r2SCAN+SOC predicts that Rb4KF5 (I4/mmm) has a mean atomic volume of 21.7 Å3/atom.

r2SCAN+SOC gives Sc2CoAl8 (#123) a density of states within about 0.4 eV of the Fermi energy of 0.306 states/eV per atom.